| Compound | System | Functional | Remark | Highest harmonic eigenfrequency of the guest with the glass immobilised [cm-1] | Rigid-host harmonic frequency ω of guest mode 2 (in descending order of frequency) [cm-1] | Rigid-host harmonic frequency ω of guest mode 3 (in descending order of frequency) [cm-1] | 4th highest harmonic eigenfrequency of the guest with the glass immobilised [cm-1] | 5th highest harmonic eigenfrequency of the guest with the glass immobilised [cm-1] |
|---|---|---|---|---|---|---|---|---|
| non-crystalline SiO$_{2}$ of normal mass density from a bond-switching simulation | one NO molecule, at one cell's bottleneck, in a ring of 7 Si and 7 O atoms, centred 2.33 Å from the nearest atom of the undisturbed glass, closest contact N to O 2.56 Å, at the transition state | r2SCAN+rVV10 | the glass is a bond-switching model; the search can miss sites where the gas takes an electron or reacts | 1970 | 250 | 190 | 190 | 170 |